First-principles data

HfZrSi2O8 (space group I-4m2)
functional: hybrid DFT (HSE06)
calculated VBM–CBM gap: 6.49 eV

Sn2STe (11-20) (space group #166), film 8.5 angstroms in thickness
functional: hybrid DFT (HSE06)
calculated VBM–CBM gap: 1.08 eV